Calculated properties

When NiAg$_{3}$ (space group Pm-3m) is calculated with PBE, the compression modulus is 108 GPa. We ran PBE+D3 on LiCuBr$_{2}$ (space group P-4m2) (-0.75% biaxial strain parallel to (001)) (remark: doubtful: it relaxed to a cell whose proportions differ from the given one's by over 8%) and found that its strain energy E$_{s}$ is 0.082 meV per atom and its average of the two in-plane principal stresses (tension taken as positive) is -0.080 GPa.